{"compound": "Na2TlAg3Cl6 (sodium thallium silver chloride)", "space_group": "C2/m, No. 12", "method": "r2SCAN+rVV10", "CBM effective mass [m_0]": 1.00}
{"compound": "RbKTe5", "space_group": "Cm", "method": "r2SCAN+rVV10", "CBM effective mass [m_0]": 0.17}
{"compound": "K2PaU2S6 (potassium protactinium uranium sulfide)", "space_group": "C2/m, No. 12", "method": "r2SCAN+rVV10", "CBM effective mass [m_0]": 0.74}
{"compound": "MgSbS2Br", "space_group": "C2/m, No. 12", "method": "r2SCAN+rVV10", "CBM effective mass [m_0]": 0.48}